When C14H12Br2CdN4S2 (P-1) is calculated with r2SCAN+rVV10, the dNN(N–H) is 1.03 Å, the dNN(C–H) is 1.08 Å, the dNN(C–N) is 1.17 Å, the shortest C–C bond length is 1.35 Å, the dNN(C–S) is 1.62 Å and the dNN(Cd–N) is 2.26 Å.
We ran r²SCAN on HfRhAl5 (P4/mmm) and found that its dNN(Rh–Al) is 2.49 Å, its shortest Al–Al bond length is 2.73 Å and its dNN(Hf–Al) is 2.88 Å.
We ran r²SCAN on Au2In2Sn (Cmcm) and found that its dNN(Au–Sn) is 2.76 Å and its dNN(Au–In) is 2.77 Å.
When Sc4SnAsSe2 (P2/m, #10) is calculated with r²SCAN, the dNN(Sc–As) is 2.74 Å, the dNN(Sc–Se) is 2.76 Å and the dNN(Sc–Sn) is 2.81 Å.
We ran r²SCAN on LiAgTe (F-43m, #216) and found that its dNN(Ag–Te) is 2.86 Å and its dNN(Li–Te) is 2.86 Å.
When Sc3Si (Pnma, #62) is calculated with r²SCAN, the dNN(Sc–Si) is 2.73 Å.
We ran r²SCAN on SrZnGa (P-6m2, #187) and found that its dNN(Zn–Ga) is 2.61 Å and its dNN(Sr–Zn) is 3.36 Å.
When NaMgIn(SO4)3 (R3c) is calculated with r²SCAN, the dNN(S–O) is 1.46 Å, the dNN(Mg–O) is 2.05 Å, the dNN(In–O) is 2.09 Å and the dNN(Na–O) is 2.42 Å.
We ran r2SCAN+U on TlV2(P2O7)2 (P-1) and found that its dNN(P–O) is 1.49 Å, its dNN(V–O) is 1.88 Å and its dNN(Tl–O) is 2.64 Å.
When RbKUBr6 (P-31c) is calculated with r2SCAN+U, the dNN(U–Br) is 2.80 Å, the dNN(K–Br) is 3.29 Å and the dNN(Rb–Br) is 3.46 Å.
When NbNi3Au2 (Cmmm, #65) is calculated with r²SCAN, the dNN(Nb–Ni) is 2.56 Å and the dNN(Ni–Au) is 2.65 Å.
When KCuCl2F (I4/mcm, #140) is calculated with r2SCAN+U, the dNN(Cu–F) is 1.93 Å, the dNN(Cu–Cl) is 2.27 Å and the dNN(K–Cl) is 3.22 Å.
When SrCaRh2Si2 (P4mm) is calculated with r²SCAN, the dNN(Rh–Si) is 2.38 Å, the dNN(Ca–Si) is 3.09 Å and the dNN(Sr–Si) is 3.23 Å.
When C12H6F4 (P-1, #2) is calculated with r2SCAN+rVV10, the dNN(C–H) is 1.09 Å, the shortest C–C bond length is 1.21 Å and the dNN(C–F) is 1.33 Å.
When AuO (P21/c, #14) is calculated with r²SCAN, the dNN(Au–O) is 2.01 Å.
When La2Ni5Cu5 (Pmmm) is calculated with r²SCAN, the shortest Ni–Ni bond length is 2.45 Å, the dNN(Ni–Cu) is 2.47 Å and the dNN(La–Ni) is 2.86 Å.
When CrPt12Ga3 (P4/mmm) is calculated with r²SCAN, the dNN(Pt–Ga) is 2.74 Å, the dNN(Cr–Pt) is 2.75 Å and the shortest Pt–Pt bond length is 2.75 Å.
When Pu2CS (R-3m) is calculated with r²SCAN, the dNN(Pu–C) is 2.54 Å and the dNN(Pu–S) is 2.84 Å.
When Rb2CeSnSe4 (P2/m) is calculated with r2SCAN+rVV10, the dNN(Ce–Se) is 2.84 Å, the dNN(Sn–Se) is 2.98 Å and the dNN(Rb–Se) is 3.38 Å.
We ran r2SCAN+rVV10 on Y6Te2Se (C2/m, #12) and found that its dNN(Y–Se) is 2.79 Å and its dNN(Y–Te) is 3.13 Å.
We ran r²SCAN on NaIn2AlF6 (Fm-3m, #225) and found that its dNN(Al–F) is 1.82 Å, its dNN(Na–F) is 2.33 Å and its dNN(In–F) is 2.95 Å.
When MgCo4Ga5 (P4/mmm) is calculated with r²SCAN, the dNN(Co–Ga) is 2.47 Å and the shortest Mg–Mg bond length is 2.88 Å.
We ran r²SCAN on In6GaSn (P-1, #2) and found that its dNN(In–Ga) is 2.92 Å, its shortest In–In bond length is 3.01 Å and its dNN(In–Sn) is 3.12 Å.
We ran r²SCAN on Au6Al2Ge (C2/m, #12) and found that its dNN(Au–Al) is 2.60 Å and its dNN(Au–Ge) is 2.71 Å.
When NpPuO5 (C2/c, #15) is calculated with r2SCAN+U, the dNN(Np–O) is 1.86 Å and the dNN(Pu–O) is 1.96 Å.
When TaNi4Ag (F-43m, #216) is calculated with r²SCAN, the shortest Ni–Ni bond length is 2.36 Å, the dNN(Ni–Ag) is 2.76 Å and the dNN(Ta–Ni) is 2.76 Å.
When Mo2Ga3Al4 (C2/m, #12) is calculated with r²SCAN, the dNN(Mo–Ga) is 2.59 Å, the shortest Al–Al bond length is 2.64 Å and the shortest Ga–Ga bond length is 2.64 Å.
When AgNb2O6 (P21/c, #14) is calculated with r²SCAN, the dNN(Nb–O) is 1.86 Å and the dNN(Ag–O) is 2.16 Å.
We ran r²SCAN on HfTi2Ir (Immm, #71) and found that its dNN(Ti–Ir) is 2.74 Å and its dNN(Hf–Ir) is 2.76 Å.
When Sc6NiRu (I4/mmm) is calculated with r²SCAN, the dNN(Sc–Ni) is 2.76 Å, the dNN(Sc–Ru) is 2.76 Å and the shortest Sc–Sc bond length is 3.07 Å.
When Nb2V3Fe (P63/mmc, #194) is calculated with r²SCAN, the shortest V–V bond length is 2.48 Å, the dNN(V–Fe) is 2.49 Å and the dNN(Nb–V) is 2.87 Å.
When LaCu2Si (R-3m, #166) is calculated with r²SCAN, the dNN(Cu–Si) is 2.41 Å and the dNN(La–Cu) is 3.05 Å.